Computed values

With r2SCAN+rVV10 with HSE06 band edges, we obtain for a C(110) (Fd3̄m)/SrIn₂P₂(0001) (P6₃/mmc) junction a valence offset (film less substrate) of -1.76 eV and a conduction offset (film less substrate) of 2.54 eV.
Calculations on MoS₂ monolayer with an a-BeO overlayer with r²SCAN (remark: a learned potential made the glass; this method failed its lab check) yield an insulator density of 2.383 g/cm³ and an insulator's optical permittivity of 2.650.
Calculations on a film of Ru₃Nb on a-SiO₂ with r²SCAN (remark: a learned potential made the glass) yield an effective work function of 4.210 eV, a work function of the parted electrode of 4.340 eV and a unrelaxed work of separation of 1.019 J/m².
With r2SCAN+rVV10 with HSE06 band edges, we obtain for SrSnO₃(001) (Pnma) contacted by Nb₂Se(100) (C2/m) (remark: this method failed a lab check: a barrier's change between two metals on one substrate) an electron barrier of -0.24 eV and a hole barrier of 3.81 eV.
With r2SCAN with HSE06 band edges, we obtain for TiSi2 on α-Ga2O3(0001) (remark: this method failed its lab check) an electron barrier of -0.02 eV and a hole barrier of 4.64 eV.
Calculations on P-3m1 PdTe2(0001) on P63/mmc WSe2(0001) with r2SCAN+rVV10 yield a shortest distance across of 3.58 Å and an interface dipole of 0.13 eV.
With r2SCAN+rVV10, we obtain for TaC(100) (Fm3̄m) on a CaCN₂(011̄2) (R3̄m) substrate (remark: this method failed a lab check: work of separation) a work of separation of 0.80 J/m².
With r2SCAN+rVV10, we obtain for an AlInP₂(100) (P4̄m2) [zincblende (110)]/InGaAs₂(100) (P4̄m2) [zincblende (110)] junction, lattice match 2 (remark: not checked against measurements) a valence offset (film less substrate) of -0.78 eV and a conduction offset (film less substrate) of 0.79 eV.
With r2SCAN+rVV10 with HSE06 band edges, we obtain for Mg₂PN₃(100) (Cmc2₁) contacted by ThSe(100) (Fm3̄m) (remark: this method failed a lab check: a barrier's change between two metals on one substrate) an electron barrier of 2.32 eV and a hole barrier of 2.83 eV.
Calculations on P_Si substitutional impurity at the Er₃Si₅(112̄1)∥Si(001) interface (1.69 x 10^14 cm^-2) with r²SCAN (remark: a lone dopant may differ; an idealized interface; this method failed its lab check) yield an energy relative to the main interface site (in place of Si, in the third atomic layer of Er3Si5) of 0.12 eV and an energy relative to the main interface site (in place of Si, in the interior of Er3Si5) of 0.54 eV.
Calculations on I-42d CuInS2(110) on F-43m DyNiSb(110) with r2SCAN+rVV10 yield a work of separation of 1.47 J/m², a shortest distance across of 2.29 Å and an interface dipole of 1.19 eV.
With r2SCAN with hybrid band edges, we obtain for GaAs with an a-Hf₀.₈Si₀.₂O₂ overlayer (remark: a learned potential made the glass; this method failed its lab check) an electron barrier of 2.361 eV and a hole barrier of 3.006 eV.
With r2SCAN+rVV10, we obtain for RbI(110) (Fm3̄m) on a RbLaS₂(101̄4) (R3̄m) substrate a work of separation of 0.28 J/m², a shortest distance across of 3.29 Å and an interface dipole of -0.02 eV.
Calculations on N_Si substitutional impurity at the MoSi₂(110)∥Si(111) interface (1.95 x 10^14 cm^-2) with HSE (remark: another sort of site lies lower; the contact is strongly strained; an idealized interface; the same calculation in r2SCAN failed its lab check) yield a segregation energy (from the interior of MoSi2) of -3.71 eV.
With r2SCAN+rVV10, we obtain for LiTl(100) (Pm3̄m) on a CdGeAs₂(110) (I4̄2d) substrate (remark: this method failed a lab check: work of separation) a work of separation of 1.27 J/m².
With r²SCAN, we obtain for GaN with an a-BO₀.₃₃N₀.₇₈ overlayer (remark: a learned potential made the glass) an insulator density of 1.763 g/cm³ and an insulator's optical permittivity of 2.884.